Computed values

MgZn4Se5 (I-4m2) by HSE06 -> single-crystal elastic constant C13 48.13 GPa, single-crystal elastic constant C33 82.24 GPa, single-crystal elastic constant C44 34.40 GPa, isotropic Poisson ratio (VRH) 0.309, polycrystalline longitudinal sound velocity 4.441 km/s, transverse acoustic velocity v$_{T}$ in polycrystalline form 2.335 km/s
MoTa$_{2}$N$_{3}$ (R32, no. 155) by PBEsol -> computed bandgap energy 0.0 eV
ZnPt$_{2}$MgBa (I$\bar{4}$m2, no. 119) by r²SCAN -> formation energy from the elements -0.8 eV per atom
NbPt4 (I4/m) by HSE06 (remark: without LO-TO splitting) -> highest optical phonon frequency at Γ 171 1/cm
M-type lutetium tantalate, (001)-plane biaxial strain: -2.4%, cell clamped out of plane by PBEsol -> strain-induced change in total energy 17.27 meV per atom, mean in-plane normal stress in the tension-positive convention -10.48 GPa
Sr2GeO4 (I4/mmm), +2% biaxial strain in the (001) plane by HSE06+BSE -> refractive index at 589 nm including excitonic effects 2.052
Cu3Nb2O8 (P-1) by PBEsol (remark: not the ground state) -> softest optical mode frequency at q = 0 (negative if unstable) 104.4 1/cm
AlCa$_{3}$ (P$\bar{6}$m2, no. 187) by LDA -> cell volume per atom 32 A^3/atom
SnRbP (R3m, no. 160) by WC (remark: doubtful) -> electron band mass 0.11 m_e
CdNaTeI (R3m, no. 160) by PBEsol (remark: doubtful: the cell is unstable against strain in DFT) -> single-crystal elastic constant C11 10.92 GPa, single-crystal elastic constant C12 51.34 GPa, single-crystal elastic constant C13 14.25 GPa, single-crystal elastic constant C33 34.66 GPa, single-crystal elastic constant C44 -8.17 GPa
ordered Al$_{0.5}$In$_{1.5}$S$_{3}$ (Cm, no. 8) by r²SCAN -> computed bandgap energy 2.3 eV
ordered PbSe$_{0.8}$Te$_{0.2}$ (R$\bar{3}$m, no. 166), ε$_{biax}$ = -1% in the (0001) plane by r²SCAN -> strain-induced change in total energy 1.390 meV per atom, mean in-plane normal stress in the tension-positive convention -0.737 GPa